[DFT-r2SCAN] amorphous Ga-Zn-O with Ga:Zn = 5:1, O atom (bonded to 3 Ga and 1 Zn; to 3 Ga without the defect; 3.33 Å from the defect) at an O vacancy (charge 0; the missing O was bonded to 3 Ga; nearest metals Ga at 1.2 Å, Ga at 1.7 Å, Ga at 2.6 Å, Ga at 3.1 Å and Ga at 3.1 Å) (remark: not checked against measurements; a learned potential made the glass; includes a lasting rearrangement of the glass; with the core hole its sign may differ): initial-state O 1s binding-energy shift (relative to its element's mean in the defect-free film) = 0.26 eV, initial-state O 1s binding-energy shift (relative to the same atom without the defect) = -0.01 eV
[rev-vdW-DF2] TaI5 adsorbed on the Si-terminated TaSi2(10-12) surface pre-covered by 6.5 I nm⁻², A = 1.53 nm² (remark: the surface itself rearranges; an adsorbed state may be short-lived; it may split as it lands; the search may have missed a lower arrangement of the layer): net Bader charge on the adsorbate = -0.03 e, work function change on adsorption = -0.18 eV, highest harmonic wavenumber of the adsorbate = 214 cm-1
[r2SCAN+rVV10] rearranged form of fluorinated α-Al2O3(1-102), with terminal F and bridging F, after adsorbing 6.6 HF per nm², cell area 1.22 nm² (remark: a rebuilt layer, which a real surface needn't reach; from a provisional projection): mean ICOHP of the intact back bonds to Al before the modification (surface O bonded to 1 H of the added atoms) = -6.17 eV, mean ICOHP of the intact back bonds to Al after the modification (surface O bonded to 1 H of the added atoms) = -4.73 eV
[HSE06 on r2SCAN geometries] F-43m 3C-SiC with Mn impurities filling 3.12% of the C sites (N_Mn = 1.5×10²¹ cm⁻³), neutral dopants in periodic images, cell of undoped host at r2SCAN, C_s, no SOC (remark: not checked against measurements; another form is close in energy, and other methods may prefer it): mean energy of the majority-spin Mn d level in the conduction band (above the valence band edge) = 4.32 eV, bottom of the majority-spin Mn d level in the conduction band (above the valence band edge) = 4.11 eV, top of the majority-spin Mn d level in the conduction band (above the valence band edge) = 4.43 eV, filling of the majority-spin Mn d level in the conduction band = 0.0 %, share on Mn of the majority-spin Mn d level in the conduction band = 32 %
[harmonic transition-state theory on RPBE//rev-vdW-DF2] dissociation of adsorbed CH3CH2C into adsorbed CH3CHC and H on Rh(100): log10 of the forward rate constant in s⁻¹ (200 °C) = 6.3, log10 of the forward rate constant in s⁻¹ (300 °C) = 7.5, log10 of the forward rate constant in s⁻¹ (400 °C) = 8.3, log10 of the backward rate constant in s⁻¹ (300 °C, per site at unit coverages) = 8.0
[HSE06-D3(BJ) on r2SCAN+rVV10 geometries] antiparallel CaI2 homobilayer with the stacking sequence AbC AcB, stacking notation starts at the bottom, capitals mark anions (remark: not checked against measurements): electrostatic potential step (vacuum above minus below) = -8.8 mV
[optB88-vdW//rev-vdW-DF2] reaction Al(CH3CH(CH2)CH3)2(hfac)* → Al(CH3CH(CH2)CH3)(hfac)* + CH3CH(CH2)CH3* on Al/Cu-terminated θ-CuAl2(101), hfac: hexafluoroacetylacetonate (remark: this method puts whole depositions too far uphill; the surface itself rearranges): reaction energy (each species adsorbed separately) = -0.49 eV
[r2SCAN+rVV10] hydroxylated monoclinic HfO2(-111), with 2.3 terminal OH and 2.3 bridging OH per nm², reaction O-SiH(NMe2)2* + H2O → O-SiH(NMe2)(OH)* + HNMe2 (co-reactant's ligand exchange; following O-H* + SiH(NMe2)3 → O-SiH(NMe2)2* + HNMe2; the grafted Si is bonded to one O of the surface), 1.31 nm² cell (remark: not checked against measurements; includes a rearrangement after desorption; the by-product is still bonded): desorption energy of the gaseous product = -0.18 eV
[r2SCAN on HSE06 geometries] c-BN, H interstitial next to S on the N site, charge +1, spin 1/2, about Cs symmetry, nucleus: N with 1 H at 1.03 Å and 3 B at 1.53 to 1.54 Å, 2.37 Å from the atom with the most spin (remark: this charge is never the stable one): quadrupole coupling eQVzz/h of ¹⁴N = 0.35 MHz, net spin on the atom (in its Voronoi cell) = 0.158 electrons
[RPBE] substitutional Sn on Si sites at the (113) twin boundary of C54-TiSi2, one solute per 0.72 nm² of boundary, lattice parameters ordered a < b < c (remark: not checked against measurements): segregation energy from a substitutional site in bulk TiSi2 (negative if bound) (most stable site) = -1.02 eV
[HSE06 ΔSCF on r2SCAN+rVV10 geometries] α-cristobalite SiO2(101) slab with single (Q3) silanols at a coverage of 4.9 nm⁻², N atom (in a molecule with no bond to the surface; bonded to C and Mo; one of 2 alike) of intact adsorbed Mo(NtBu)2(NMe2)2, surface coverage 0.61 nm⁻² (remark: not checked against measurements): core-level N 1s binding-energy shift (relative to N bonded to C and Mo in gaseous Mo(NtBu)2(NMe2)2) = 1.01 eV
[harmonic transition-state theory on rev-vdW-DF2] the reaction SiHBr2* → SiBr2* + H* on Mo/Si-terminated tetragonal MoSi2(110) (remark: this method missed its lab check on barriers): log10 of the forward rate constant in s⁻¹ (200 °C) = 6.7, log10 of the forward rate constant in s⁻¹ (300 °C) = 7.8, log10 of the forward rate constant in s⁻¹ (400 °C) = 8.7, log10 of the backward rate constant in s⁻¹ (300 °C, per site at unit coverages) = 6.7
[r2SCAN ΔSCF on HSE06 geometries] amorphous SiO2 with an orthorhombic Hf0.5Zr0.5O2(100) overlayer, O atom (bonded to 1 Si at 1.60 Å and 1 Hf at 2.00 Å with an angle of 127°; 2.9 Å from the defect's centre; 1.2 Å into the amorphous SiO2 from the interface) at an O vacancy with added N (charge -1; 0.8 Å into the orthorhombic Hf0.5Zr0.5O2 from the interface) in a stack (remark: atoms' shifts narrowly missed their lab check; one small model of the interface; the alloy is an ordered stand-in; includes this model's interface dipole): core-level O 1s binding-energy shift (relative to the mean line inside the orthorhombic Hf0.5Zr0.5O2 without the defect) = -0.17 eV
[harmonic transition-state theory on optB88-vdW//rev-vdW-DF2] CH3N* → CH3* + N* on η2-CuAl(001) (Al/Cu-terminated, axis convention b < c < a) (remark: the same calculation in rev-vdW-DF2 missed its lab check on barriers): log10 of the forward rate constant in s⁻¹ (200 °C) = -5.7, log10 of the forward rate constant in s⁻¹ (300 °C) = -2.2, log10 of the forward rate constant in s⁻¹ (400 °C) = 0.2, log10 of the backward rate constant in s⁻¹ (300 °C, per site at unit coverages) = -5.4
[transition-state theory on HSE06-D3(BJ)//r2SCAN+rVV10] Si0.5Ge0.5(100)-(2×1) with one Cl per dimer atom, etch step H(g) → H (on its neighbour Si), with the surface's Si-Si parted (the first reaction of H• near the Si-Si back bond of (*Ge)(*GeCl)(*Si)SiCl), cell area 1.22 nm² (remark: this method missed its lab check on barriers; a lower path may exist; another bond may react more easily; one random arrangement of the alloy; semilocal DFT tends to lower or remove radicals' barriers; the saddle may be that of another motion): log10 of the rate of crossing the barrier in s⁻¹ (from the gas at 1 Torr, per free site, 25 °C) = 4.3, log10 of the rate of crossing the barrier in s⁻¹ (from the gas at 1 Torr, per free site, 250 °C) = 4.7, log10 of the rate of crossing the barrier in s⁻¹ (from the gas at 1 Torr, per free site, 600 °C) = 5.0
[HSE06 on r2SCAN geometries] GaAlAs2 (P-4m2) with Be on 6.25% of the Al sites (6.8×10²⁰ cm⁻³), ordered alloy, periodic array of neutral dopants, at the undoped r2SCAN lattice, no spin-orbit coupling (remark: this method missed its lab check): rise of the absorption edge = 0.212 eV, optical effective mass of the holes = 0.468 m_e, unscreened plasma energy = 1.42 eV